Simulation summary

rhombohedral ordered AlP0.75As0.25 in No. 160, -1.5% biaxial strain in (0001), no Poisson relaxation by RS-DDH => theoretical band gap 1.98 eV
triclinic Br2 Cl4 In1 Li1 Na2 in No. 1, +1.6% uniaxial deformation along [100] by r2SCAN+D3(BJ)-ATM => theoretical band gap 3.91 eV
orthorhombic Al1 As1 In1 P1 in No. 25 by M06-SX => theoretical band gap 1.73 eV
tetragonal Ca1 H1 Mg1 P1 in No. 129 by LDA+SOC => theoretical band gap 0.76 eV
trigonal As1 Cl1 Se1 in No. 156, +3% biaxial strain in (0001), no Poisson relaxation by HSE06+D3 => theoretical band gap 1.63 eV
tetragonal Au1 Cs5 O1 S1 Se1 in No. 99 by DD-r2SCANH => theoretical band gap 3.85 eV
tetragonal Si2 Sn1 in No. 119, under an applied pressure of 4 GPa by DFT (LDA) (remark: doubtful: the gap is so narrow that the bands may be crossed or inverted) => theoretical band gap 0.10 eV
cubic Ca6 Hf1 O8 in No. 225 by DFT-HSE06 => theoretical band gap 5.85 eV
orthorhombic Ba1 O6 Pb1 Zr2 in No. 44 by DFT-HSE06 => theoretical band gap 4.77 eV
tetragonal As1 Mg1 Sc1 Y2 in No. 123 by SCAN+rVV10 => theoretical band gap 0.00 eV
monoclinic Al1 Ni3 Y1 Zn1 in No. 10 by DFT-HSE06 => theoretical band gap 0.00 eV
tetragonal ordered Ga0.5Al0.5Bi in No. 122 by TPSSh => theoretical band gap 0.00 eV
trigonal Cd6 Se5 Te1 in No. 156 by DFT-PBEsol (remark: doubtful: the gap is so narrow that the bands may be crossed or inverted) => theoretical band gap 0.02 eV
Cs2CaMgP2 in P-4m2 by DFT-HSE06 => theoretical band gap 2.13 eV
rhombohedral Hf2 N1 Zn1 in No. 166, +2.4% biaxial strain in (0001), no Poisson relaxation by DFT-r2SCAN => theoretical band gap 0.00 eV
cubic Ca4 O13 Sc6 in No. 217 by CAM-B3LYP => theoretical band gap 8.23 eV